At the B3LYP-D4/C-PCM with 12 explicit outer waters level, [AgBr(H₂O)₃] (solvent: water) (tetrahedral, singlet) shows a mean Ag–Br bond distance of 2.586 angstrom, a mean Ag–O(water) bond distance of 2.500 angstrom, a number of hydrogen bonds donated to outer-sphere water molecules of 5 and a number of HOH···solute hydrogen bonds from the outer waters of 5.